Simulation summary

Formula & Symmetry & System & Method & Remark & Result \\
\hline
zinc blende Si0.5Ge0.5 & - & Hg substituting for Si (HgSi), an ordered alloy, charge -1, spin 1/2, about Cs symmetry, nucleus: Ge with 4 Si at 2.40 to 2.41 Å, 3.82 Å from the atom with the most spin, mean of 2 alike & DD-PBE0 on HSE06 geometries & sensitive to the k-mesh; the isotropic part lacks core polarization & a_iso(⁷³Ge) -7.49 MHz; anisotropic ⁷³Ge hyperfine coupling constant b (A∥ = a + 2b) -2.00 MHz \\
gaseous ZnCl2(NH3) & - & name: amminedichlorozinc & binary-encounter-Bethe (BEB) theory on G0W0 levels//ωB97X-D3(BJ) & this method missed its lab check & σ_max (total electron-impact ionization) 12.8 Å² \\
single Na atom adsorbed on clean AlN(10-10) & - & - & r2SCAN+rVV10 & this method missed its lab check on metal adatoms & atomic adsorption energy with respect to the isolated atom (negative means binding) -1.475 eV \\
intermetallic NbAl3 & I4/mmm, No. 139 & D022 structure, in biaxial tension in (110), equal strains in the plane, free along its normal & DFT (r2SCAN) & - & average in-plane true stress at 12% biaxial strain 23.1 GPa \\